DFT results

LDA gives the (100) surface of Cu2NI (I-4m2) (3.5 Å film) a surface energy of 0.59 J/m².
r²SCAN gives the neutral Rh_Cu defect (site 1 of 2) in IrRhCu6 intermetallic (P-6m2) (24-atom simulation cell) a density of states within about 0.4 eV of the Fermi level of 0.841 states/eV per atom.
PBE predicts that Sc2TaNbO8 (C2) (remark: doubtful) has a hole mass (harmonic mean over directions) of 2.586 m_e.
PBEsol gives TiSnSi2O8 (P3m1) a hole mass (harmonic mean over directions) of 1.705 m_e and a highest zone-centre vibration of the computed cell of 1138 cm⁻¹.
r²SCAN predicts that V substituting for Nb in NbSiAs (P4/nmm) (1 in 8) has a lattice constant a of 3.490 Å, a lattice constant c of 7.866 Å, a mean distance from the doped site to its 9 nearest neighbours of 2.642 Å and a change in volume per atom of -1.339 %.
r²SCAN predicts that wurtzite MgTe (10-10) (15.8 Å thick layer) has a surface energy of 0.35 J/m².
PBE gives lithium bismuth oxide (LiBiO3) (R-3) (remark: doubtful) a hole mass (harmonic mean over directions) of 3.534 m_e.
LDA gives a sheet of scandium iron chloride (ScFeCl6) (R3) (1 layer thick) a largest spin moment on one atom of 3.925 μB.
PET-OMAD-S (machine-learned potential) predicts that magnesium silver nitride (MgAgN) (Pnma) has a formation energy of -0.03 eV per atom.
PBE predicts that ordered Si0.25Ge0.75 (P-4m2) has a volume of 23.0 Å³ per atom.
r²SCAN+D3(BJ) predicts that In2TeSe (P3m1) has a volume of 32.6 Å³ per atom.
r²SCAN gives the (100) surface of PaSb2 (P4/nmm) (10.7 Å film) a density of states within about 0.2 eV of the Fermi level of 0.781 states/eV per atom.